Computed values

LDA predicts that TaNb₂C₃ (Immm, no. 71) (-1% (001) biaxial strain) (remark: without LO-TO splitting) has a highest phonon wavenumber at q = 0 (without LO–TO splitting) of 650 cm^-1.

r²SCAN predicts that YMnSi (P4/nmm, no. 129) has a mean density of states in a window of roughly ±0.2 eV centred on EF of 0.476 states/eV per atom, a spin polarization P close to the Fermi level of -60.08 % and a largest atomic spin magnetic moment of 2.429 Bohr magnetons.

PBEsol gives Nb2TiWO8 (Cm) (-0.75% uniaxial strain along [001]) a mean density of states in a window of roughly ±0.4 eV centred on EF of 0.308 states/eV per atom, a strain energy per atom of 0.758 meV per atom and a uniaxial tensile stress (negative in compression) of -1.839 GPa.

LDA gives SnWO₅ (Pm, no. 6) (remark: doubtful) a hole eff. mass (directional harmonic avg.) of 2.148 m_e.